{"compound": "B-Nb2O5", "space_group": "C2/c", "system": "Zr on Nb's site", "method": "r²SCAN", "remark": "this charge state isn't settled", "distance from the Zr atom to its nearest neighbour, O (charge +1) [Å]": 1.96, "displacement of the Zr atom from the lattice site (charge +1) [Å]": 0.22}
{"compound": "zinc-blende CdS", "space_group": "F-43m", "system": "La on Cd's site", "method": "HSE06 + a hydrogenic model with r2SCAN's band mass", "remark": "less sure for a partly filled d or f shell; this method missed its lab check", "transition level above valence band (+1/0) [eV]": 2.08, "transition level below conduction band (+1/0) [eV]": 0.03}
{"compound": "(Na, Sc)-codoped w-ZnO with Na on 4.17% and Sc on 4.17% of cation sites", "system": "zero external stress, random alloy modelled by one Zn₄₄Na₂Sc₂O₄₈ SQS", "method": "r²SCAN", "remark": "not checked against measurements", "lattice constant a [Å]": 3.261, "lattice constant c [Å]": 5.216}
{"compound": "wz-Al₀.₆₇Sc₀.₃₃N with a cation-site B concentration of 12.5%", "system": "zero external stress, random alloy modelled by one Al₂₆Sc₁₆B₆N₄₈ SQS", "method": "r2SCAN+rVV10", "longitudinal sound speed along c at open circuit [km/s]": 8.11}
{"compound": "adsorbate-free W (110) facet", "system": "S atom (in CH3S; bonded to C, and to 3 W of the surface) of reacted MeSH (split into CH3S (on W) and H (on W)), θ = 0.88 nm⁻²", "method": "PBEsol ΔSCF on r2SCAN+rVV10 geometries", "remark": "not checked against measurements; other products may be lower", "core-level S 2p3/2 binding-energy shift (relative to S bonded to H and C in gaseous MeSH, after adding the adsorbate-free surface's work function) [eV]": -1.46}
{"compound": "the third transition state in the aqueous cleavage of the Si-C bond of Si(CH2SiH3)2(OH)-CH2SiH3 (a cluster model of SiC or SiCO) by acid hydrolysis with H3O⁺", "system": "3 further explicit waters, etchant at 1 mol/L, dissociative path; at this point: H transfer", "method": "ωB97M-V/SMD//B3LYP-D4", "intrinsic atomic orbital charge on the central Si [e]": 1.63, "intrinsic atomic orbital charge on the leaving C [e]": -0.89}
{"compound": "gas-phase reaction MnCp(CO)2(thf) → MnCp(CO)2 + THF", "system": "thf: tetrahydrofuran", "method": "a collision-limit estimate on r2SCAN-D4//PBE0-D3(BJ)", "remark": "not checked against measurements; a ground state's spin is unsure", "log10 of an upper bound on the high-pressure rate constant in s⁻¹ (200 °C)": 10.0, "log10 of an upper bound on the high-pressure rate constant in s⁻¹ (300 °C)": 11.8, "log10 of an upper bound on the high-pressure rate constant in s⁻¹ (400 °C)": 13.0}
{"compound": "a-InGaZnO (In:Ga:Zn = 1:2:1)", "system": "Zn atom (neighbours O at 1.90 and 1.90 Å; H at 1.61 Å; nearest metal Zn at 2.89 Å; 1.61 Å from the defect) at an O vacancy holding two H (charge 0; as two H on metals; the missing O was bonded to 1 Ga and 3 Zn; nearest metals Zn at 1.7 Å, Zn at 1.9 Å, Zn at 1.9 Å, Ga at 2.4 Å and In at 3.5 Å)", "method": "LAK ΔSCF on r2SCAN geometries", "remark": "not checked against measurements; a learned potential made the glass; includes a lasting rearrangement of the glass", "core-level Zn 2p binding-energy shift (relative to its element's mean in the defect-free film) [eV]": 0.48}
{"compound": "TiNBr₂* → TiBr₂* + N* on TiN(100) (N/Ti-terminated)", "method": "harmonic transition-state theory on optB88-vdW//rev-vdW-DF2", "remark": "the same calculation in rev-vdW-DF2 missed its lab check on barriers", "log10 of the forward rate constant in s⁻¹ (200 °C)": -18.6, "log10 of the forward rate constant in s⁻¹ (300 °C)": -13.1, "log10 of the forward rate constant in s⁻¹ (400 °C)": -9.2, "log10 of the backward rate constant in s⁻¹ (300 °C, per site at unit coverages)": 11.3}
{"compound": "α-quartz SiO2", "space_group": "P3221", "system": "B on Si's site next to Ge on Si's site, charge +1, spin 1, about C1 symmetry, nucleus: Ge with 4 O at 1.71 to 1.79 Å, part of the defect, 3.55 Å from the atom with the most spin", "method": "r2SCAN on HSE06 geometries", "remark": "HSE06, which gave the structure, may spread the hole too far; the isotropic part lacks core polarization", "isotropic ⁷³Ge hyperfine coupling a [MHz]": 2.83, "axial ⁷³Ge hyperfine coupling b (A∥ = a + 2b) [MHz]": -0.18}
{"compound": "interstitial In in amorphous SiBCN containing 8% H", "system": "net charge +3, mean of per-cell minimum-energy sites", "method": "r²SCAN", "remark": "this method missed its lab check; the glass is a bond-switching model; the guest binds to a flaw of the glass in some cells", "distance from In to its nearest atom [Å]": 2.40}
{"compound": "IGZO", "space_group": "No. 10", "system": "Tc incorporated on the Ga sublattice, Ga and Zn ordered in rows, charge +2, spin 1, about Cs symmetry, nucleus: Zn with 4 O at 1.93 to 2.05 Å, 3.29 Å from the atom with the most spin, mean of 2 alike", "method": "PBEsol on HSE06 geometries", "remark": "the isotropic part lacks core polarization", "isotropic ⁶⁷Zn hyperfine coupling a [MHz]": 6.12, "axial ⁶⁷Zn hyperfine coupling b (A∥ = a + 2b) [MHz]": 0.26}
{"compound": "(2,4-dimethylpentadienyl)(ethylcyclopentadienyl)ruthenium adsorbed on hydroxylated α-Al2O3(0001), with 15.3 bridging OH per nm²", "system": "undissociated, 0.73 molecules/nm²", "method": "r2SCAN+rVV10", "remark": "not checked against measurements", "adsorption energy (negative if bound) [eV]": -1.06}
{"compound": "gas-phase dissociative ionization e⁻ + ZnHPh → ZnH + Ph⁺ + 2 e⁻", "method": "PBE0-D3(BJ)//ωB97X-D3(BJ)", "remark": "not checked against measurements", "thermochemical threshold energy at 0 K [eV]": 11.61}
{"compound": "a-In-Ga-O (cation ratio In:Ga = 3:1)", "system": "Ga atom (bonded to 4 O; 2.90 Å from the defect) at an O vacancy holding one H (charge -1; as H on metal; the missing O was bonded to 1 In and 2 Ga; nearest metals Ga at 1.8 Å, In at 2.0 Å, Ga at 2.7 Å, Ga at 3.0 Å and Ga at 3.5 Å)", "method": "HSE06 on r2SCAN geometries", "remark": "such values missed their lab check; a learned potential made the glass; it may ionize in a larger cell; metals trap two of the electrons, and in HSE06 such forms are almost never as stable as charge +1; the sign means little, as η is near 1", "quadrupole coupling C_Q of ⁷¹Ga [MHz]": -11.4}
{"compound": "near-interfacial V_O in an amorphous Al₂O₃/InGa₃Zn₂O₈ bilayer, both layers amorphous", "system": "1.1 Å from interface 1 in a-InGa₃Zn₂O₈, coordinated by 2 Ga and 1 In", "method": "r²SCAN", "remark": "one site in one model; shallow levels aren't counted; a lower structure may be missing", "stable charge across the gap of amorphous InGa3Zn2O8 [e]": 2}
{"compound": "Si2N2O", "space_group": "Cmc21", "system": "Al on Si's site next to interstitial H, charge -1, spin 1/2, about C1 symmetry, nucleus: Al with 1 O at 1.71 Å and 3 N at 1.83 to 1.84 Å, part of the defect, 3.29 Å from the atom with the most spin", "method": "HSE", "remark": "this charge is never the stable one", "quadrupole coupling eQVzz/h of ²⁷Al [MHz]": 2.56, "field-gradient asymmetry η": 0.36, "net spin on the atom (in its Voronoi cell) [electrons]": 0.000}
{"compound": "Al on the W site at the (112)[11̄0] symmetric tilt grain boundary in C11b WSi₂", "system": "solute at its minimum-energy site, area per solute 0.82 nm²", "method": "r²SCAN", "shortest Al-Si distance from the solute [Å]": 2.59, "shortest Al-W distance from the solute [Å]": 3.44, "Voronoi volume of the Al solute [Å³]": 16.1}
{"compound": "the gas-phase reaction SiH3(iBu) → SiH2 + isobutane", "method": "PBE0-D3(BJ)", "magnitude of the transition state's imaginary frequency [cm-1]": 1191, "Si-H distance in the transition state (breaking bond) [Å]": 1.501, "Si-C distance in the transition state (breaking bond) [Å]": 2.262, "C-H distance in the transition state (forming bond) [Å]": 1.571}
{"compound": "the reaction Ir(PF3)3* → Ir(PF3)2* + PF3* on Si-terminated IrSi(011) (axes b < a < c)", "method": "RPBE//rev-vdW-DF2", "remark": "this method puts whole depositions too far uphill", "reaction energy (each species adsorbed separately) [eV]": -0.31}
{"compound": "MoO2Cl adsorbed on Mo/Si-terminated tetragonal MoSi2(110)", "method": "rev-vdW-DF2", "zero-point energy change on adsorption [eV]": 0.02, "net Bader charge on the adsorbate [e]": -1.19, "work function change on adsorption (one adsorbate per 1.25 nm²) [eV]": 0.39, "highest harmonic wavenumber of the adsorbate [cm-1]": 702}
{"compound": "silicon carbide", "space_group": "No. 186", "system": "Ti on Si's site at the C core of the Frank partial of vacancy type, 4H polytype, b = 1/4[0001], line direction ⟨11-20⟩, fault plane (0001), lowest-energy core found, one defect every 12.3 Å along the line", "method": "r²SCAN", "distance from Ti to its nearest atom (in the bulk, charge 0) [Å]": 2, "Löwdin charge of Ti (in the bulk, charge 0) [e]": 1.18, "relaxation volume (in the bulk, charge 0) [Å³]": 5.3}
{"compound": "HfO₂(100) thin-film capacitor (tetragonal P42/nmc polymorph) with Si-terminated CoSi₂(001) electrodes at zero bias (short circuit)", "system": "8 cation planes thick, clamped to the polar phase's lattice, pseudocubic indices, fourfold axis in the plane along the polar phase's long axis, fluorite-type CoSi2 strained to fit the film, abrupt single-domain model", "method": "TASK on r2SCAN+rVV10 geometries", "remark": "the same calculation in HSE06 missed its lab check; the electrode is strained by up to 5.6%; the film's middle turned polar", "electron barrier (mean of both interfaces) [eV]": 2.57, "hole barrier (mean of both interfaces) [eV]": 3.24}
{"compound": "a free-standing (011) film of 8 cation layers cut from polar orthorhombic (Pca21) ZrO2", "system": "polar axis c, with 4 H2O taken up on each face and 1 × (H⁺ taken off on the positive face and H⁺ added on the negative face) per 38 Å² cell", "method": "r2SCAN+rVV10", "remark": "not checked against measurements", "mean cation Bader charge in cation layer 7 (counted from the polarization's positive face) [e]": 2.68, "mean cation Bader charge in cation layer 8 (counted from the polarization's positive face) [e]": 2.68}